DFT results

## amorphous InGaZnO4 of low density (5.53 g/cm³), Ga atom (bonded to 4 O; 2.81 Å from the defect) at interstitial H (charge +1; as a hydroxyl; nearest metals Ga at 2.4 Å, In at 2.7 Å, Ga at 2.8 Å, Zn at 2.9 Å and Ga at 2.9 Å)
DFT (r2SCAN) results
remark: not checked against measurements; a learned potential made the glass; without the cell's charged background, about 0.2 eV higher per unit of positive charge; with the core hole its sign may differ
initial-state Ga 1s binding-energy shift (relative to its element's mean in the defect-free film): -0.22 eV
initial-state Ga 1s binding-energy shift (relative to the same atom without the defect): 0.09 eV